[rev-vdW-DF2] Zr₆InZn in Pm-3: volume per atom = 21 Å³/atom
[r²SCAN] Cs2SrMnI2Br4 in I4/mmm: volume per atom = 40 Å³/atom